Calculated properties

[r2SCAN ΔSCF on r2SCAN+rVV10 geometries] clean Ir(111), F atom (bonded to Ir of the surface; one of 2 alike) of reacted XeF2 (split into Xe (on Ir) and 2 × F (on Ir)), adsorbed at an areal density of 0.98/nm² (remark: not checked against measurements; other products may be lower): F 1s binding energy shift relative to F bonded to Xe in gas-phase XeF2 (work function of the adsorbate-free surface added) = -3.94 eV, F 1s CLS in the initial-state approximation, relative to F bonded to Xe in gas-phase XeF2, after addition of the adsorbate-free slab's work function = -0.79 eV, core-hole screening part of the F 1s CLS relative to F bonded to Xe in an isolated XeF2 molecule, with the pre-adsorption surface work function added to the binding energy = -3.15 eV
[r2SCAN with HSE06 band edges] WO3 (P2_1/c), F_i center, under the most favourable growth conditions for the dopant, Δμ_F = -2.48 eV relative to the elemental phase (remark: a lower state may be missing; the guest may have taken a host atom's site; not checked against measurements): formation energy at the VBM for charge state +3 = -2.54 eV
[RPBE//rev-vdW-DF2] surface reaction N2(ad) → 2 N(ad) on Mo(110) with coadsorbed CN (5.3 nm⁻²), in-plane cell area 1.12 nm² (remark: the layer rearranges into a higher form than its reference, and a lower one may exist): reverse reaction barrier with respect to separately adsorbed products = 2.67 eV, transition-state destabilization relative to the clean surface, both energies referenced to the gas (positive = less stable) = 1.15 eV
[rev-vdW-DF2] adsorbed H atom adjacent to vanadium substituting for W in an isolated 2H-WS2 monolayer (remark: the same atoms are lower as another defect; a lower bound, as the guest's own compounds aren't counted; not checked against measurements): neutral defect formation energy under W-rich conditions (V referenced to bcc V, H to H2 gas) = 0.33 eV, neutral defect formation energy under S-rich conditions (V referenced to bcc V, H to H2 gas) = -2.16 eV
[r2SCAN-D4//ωB97X-D3(BJ)] gas-phase dissociative electron attachment e⁻ + SnMe2Et → SnMe2⁻ + C2H5 (remark: not checked against measurements): thermodynamic threshold energy at 0 K = 0.52 eV
[r2SCAN] amorphous InGaZnO4 of low density (5.53 g/cm³), In atom (bonded to 5 O; 3.99 Å from the defect) at interstitial H (charge +1; as a hydroxyl; nearest metals Zn at 2.5 Å, In at 2.6 Å, Zn at 2.6 Å, Ga at 2.7 Å and Zn at 2.9 Å) (remark: such values missed their lab check, which had only other elements; a learned potential made the glass; the structure isn't a minimum in HSE06; includes a lasting rearrangement of the glass): ¹¹⁵In C_Q = 258 MHz, electric field gradient asymmetry parameter = 0.82
[LDA] polar orthorhombic (Pca21) HfO2, (101) thin film, 0% biaxial misfit strain, collective polarization reversal with the roles of the polar and spacer layers interchanged (remark: not checked against measurements): energy barrier for polarization reversal = 99.7 meV per formula unit, spontaneous polarization Ps (half the switched charge along c) = 56.8 μC/cm²
[ωB97M-V without VV10//ωB97X-D3(BJ)] gaseous CH2SiH3, name: silylmethyl radical: dipole moment = 0.67 D